Calculated properties

compound  symmetry  functional  result
Y2S3 (yttrium(III) sulfide)  C2/m, monoclinic  r2SCAN meta-GGA  total magnetic moment per atom 0.00 Bohr magnetons per atom
Th3PbSb2  P-3m1, trigonal  linear response in PBEsol  EPC constant λ 0.27
RuRhP2  P21/m  r2SCAN meta-GGA  cell volume per atom 13.8 Å3/atom
ZnNi(CN)4 (zinc tetracyanonickelate)  I-4m2, tetragonal  DFT (PBE)  total magnetic moment per atom 0.00 Bohr magnetons per atom
ThB2 (thorium diboride)  P6/mmm, hexagonal  phonons alone in r²SCAN, at 300 K  electronic mean free path ℓ at T = 300 K calculated with r²SCAN 13.3 nm
Tl2Pb2O3  I213, cubic  r2SCAN meta-GGA  formation enthalpy -0.95 eV per atom
Pd5TlSe  P4/mmm, tetragonal  r²SCAN+rVV10  formation enthalpy -0.15 eV per atom
PtTl  P6/mmm, hexagonal  r²SCAN+rVV10  total magnetic moment per atom 0.00 Bohr magnetons per atom